Simulation summary

Al3AuV4 (space group Immm, no. 71)
functional: r2SCAN
density of electronic states at εF: 0.57 per eV per atom

NiFe3Nb2 (space group P63/mmc, no. 194)
functional: r2SCAN
density of electronic states at εF: 0.93 per eV per atom

Ag2Mg15La2 (space group R-3m, no. 166)
functional: r2SCAN
density of electronic states at εF: 0.52 per eV per atom

Ga7Ca2Ge (space group P-4m2, no. 115)
functional: r2SCAN
density of electronic states at εF: 0.21 per eV per atom

Zn4LaCa2Si4 (space group Immm, no. 71)
functional: r2SCAN
density of electronic states at εF: 0.38 per eV per atom

LiRh3Sn5 (space group Pbcm)
functional: r2SCAN
density of electronic states at εF: 0.28 per eV per atom

Pd8Mg2Te (space group Immm, no. 71)
functional: r2SCAN
density of electronic states at εF: 0.32 per eV per atom

V3Na5F12 (space group P-62m, no. 189)
functional: r²SCAN+U
density of electronic states at εF: 0.29 per eV per atom

Ag6Pt (space group R-3m, no. 166)
functional: r2SCAN
density of electronic states at εF: 0.25 per eV per atom

PdZrMg (space group P-62m, no. 189)
functional: r2SCAN
density of electronic states at εF: 0.79 per eV per atom

Ir2La2Si2C (space group C2/m, no. 12)
functional: r2SCAN
density of electronic states at εF: 0.54 per eV per atom

Al16Ni3Sc4 (space group P4/mmm, no. 123)
functional: r2SCAN
density of electronic states at εF: 0.23 per eV per atom